Simulation summary

## BaV2F6 [P-31m], (11-20) surface, 11.0 Å film
GGA-PBEsol results
remark: not the ground state
maximum local spin moment: 2.343 μ_B

## ordered PtSe1.2Te0.8 [P3m1], P on the Se site (P_Se) (site 4 of 6), 1 out of 18
r²SCAN+D3(BJ) results
near-Fermi-level density of states (DOS, window half-width ≈ 0.4 eV): 0.266 states/eV per atom

## AlIn2Sb3 [P1], Zn on the Al site (Zn_Al), 1 out of 6
MACE-MPA-0 (machine-learned potential) results
energy of substitution: -0.14 eV

## Ni3Sn-type InNi3, Co on the Ni site (Co_Ni), 1 out of 18
GGA-PBEsol results
near-Fermi-level density of states (DOS, window half-width ≈ 0.4 eV): 1.149 states/eV per atom
spin polarization near the Fermi level: -26.00 %
total magnetization of the cell: 4.24 μ_B
maximum local spin moment: 1.400 μ_B

## cobalt metastannate [R-3]
PBEsol+U results
net magnetic moment μ: 0.60 Bohr magnetons per atom

## cesium tetrafluoroaurate [C2/m], Mg on the Au site (Mg_Au) (site 2 of 2), 1 out of 4
TASK results
total magnetization of the cell: 1 μ_B
maximum local spin moment: 0.158 μ_B

## ordered InTe0.125S0.25Se0.625 [Pm], two-dimensional crystal, N = 2 layers
rVV10 results
remark: doubtful
electron affinity (EA): 4.88 eV

## Co4Ga5Rh [P4/mmm]
GGA-PBEsol results
ΔEf: -0.40 eV per atom

## Bi3CuO6 [P2/m], (110)-oriented surface, 12.6 Å thick
optB86b-vdW results
electron affinity (EA): 5.01 eV

## ordered In0.5Ga0.5As0.375Sb0.625 [Pmm2], Se on the As site (Se_As) (site 3 of 3), 1 out of 6
r²SCAN results
lattice constant a: 4.402 Å
unit cell dimension b: 4.394 Å
mean distance between the dopant and its 4 nearest neighbours: 2.706 Å
change in average atomic volume: 1.135 %

## AlAu [I4/mcm], Ni on the Al site (Ni_Al), 1 out of 16
GGA-PBEsol results
near-Fermi-level density of states (DOS, window half-width ≈ 0.4 eV): 0.326 states/eV per atom

## Pb3Se5Sn2, thin film exposing the (010) face, film thickness ~9 Å, {100}-oriented with respect to the parent cubic axes, Ge in place of the outermost Sn
HSE results
computed bandgap: 0.89 eV

## CaMgGe [Pnma]
MS-PBEl results
remark: doubtful: it includes the strain energy of another functional's geometry
ΔEf: -0.55 eV per atom

## CaGa4O7 [C2/c], Pd on the Ga site (Pd_Ga) (site 1 of 2), doped with 12.5% palladium
HLE17 results
total magnetization of the cell: 1 μ_B
maximum local spin moment: 0.516 μ_B

## BiGa2Sr5 [I4/mcm]
r²SCAN results
ΔEf: -0.61 eV per atom

## Al8CoSc2 [P4/mmm]
optB86b-vdW results
near-Fermi-level density of states (DOS, window half-width ≈ 0.4 eV): 0.331 states/eV per atom

## ordered KLi2As0.5Sb0.5 [Pmm2]
DD-PBE0 results
computed largest energy gap near the Fermi level: 1.551 eV
computed occupied-unoccupied gap: 1.551 eV

## AgCrS4Ti [P2/m], Cd on the Ag site (Cd_Ag) (site 1 of 2), 1 out of 4
r²SCAN results
remark: doubtful: the moment doesn't fit the electron count, so bands are partly filled on this k-mesh
computed largest energy gap near the Fermi level: 0.323 eV
computed occupied-unoccupied gap: 0.000 eV

## As2Ca6Ni [P-62m], (10-10)-oriented surface, 20.4 Å thick
r²SCAN results
nearest-neighbor distance averaged over all atoms: 2.997 Å
separation of the film's two opposite outermost atomic planes: 19.21 Å
closest atom–atom distance: 2.874 Å

## barium thioaluminate [I422], (100)-oriented surface, 7.7 Å thick
MACE-MPA-0 (machine-learned potential) results
γ_surf: 0.24 J/m^2

## Ba3Zn2Sn3Pb [Cm]
GGA-PBEsol results
cell volume per atom: 31.9 A^3/atom

## OSc3Zr [Pm-3m], neutral antisite Sc on the Zr sublattice (Sc_Zr), supercell of 35 atoms
r²SCAN results
near-Fermi-level density of states (DOS, window half-width ≈ 0.4 eV): 1.242 states/eV per atom

## FeGaMn [I4mm], (110)-oriented surface, 9.2 Å thick
GGA-PBEsol results
remark: doubtful
nearest-neighbor distance averaged over all atoms: 2.387 Å
separation of the film's two opposite outermost atomic planes: 7.962 Å
closest atom–atom distance: 2.327 Å

## Au4InSrZn, thin film exposing the (100) face, thickness ≈ 7 Å, Cu substituted for the outermost Au
r²SCAN results
computed bandgap: 0.00 eV

## ordered Ga0.5Al0.5P [P3m1], neutral vacant P site (Va_P) (next to 3 Al and 1 Ga), supercell of 36 atoms
PBE0 results
total magnetization of the cell: 1 μ_B
maximum local spin moment: 0.199 μ_B

## 6H-ZnS [P63mc], Be substituting for Zn (site 2 of 3), 1 in 18
r²SCAN results
energy of substitution: -0.31 eV

## Cd4SiSe6 [Cc], Sb substituting for Si, 1 in 4
r²SCAN+D4 results
remark: doubtful: it includes the strain energy of another functional's geometry
energy of substitution: 2.23 eV

## lanthanum zirconate [Fd-3m], Mn on the Zr site (Mn_Zr), 1 out of 8
r²SCAN results
total magnetization of the cell: 3 μ_B
maximum local spin moment: 2.747 μ_B

## Ge2In4Sr3 [C2/m]
WC results
remark: doubtful: it includes the strain energy of another functional's geometry
ΔEf: -0.54 eV per atom

## AsBiNi4Sb2Zr3 [I222]
HSE results
density ρ: 8.005 g/cm^3
nearest-neighbor distance averaged over all atoms: 2.533 Å
lattice constant a: 5.970 Å
unit cell dimension b: 6.099 Å
lattice constant c: 11.80 Å
average distance between Bi and its 8 nearest neighbours: 2.846 Å

## C3N [Cmmm], S substituting for N, 6.25% S
LDA results
remark: doubtful: the moment doesn't fit the electron count, so bands are partly filled on this k-mesh
total magnetization of the cell: 0.873 μ_B
maximum local spin moment: 0.489 μ_B

## HfZrSbAs [P63mc], Ta substituting for Zr, 1 in 8
LDA results
remark: doubtful: it includes the strain energy of another functional's geometry
energy of substitution: 1.96 eV